thermal ALD of W on W(110) from WCl5, then H2 (doses: 10 Pa for 2 s then 100 Pa for 10 s, with 5 s purges) was studied in a mean-field microkinetic model on rev-vdW-DF2 (worse than guessing on published processes) (remark: this model missed its lab check; depends on steps whose barriers are unknown; no growth of W; that may be false, as this functional puts deposition too far uphill), where its net W growth per cycle (100 °C) equals 0.00 atoms/nm², its net W growth per cycle (200 °C) equals 0.00 atoms/nm² and its net W growth per cycle (300 °C) equals 0.00 atoms/nm².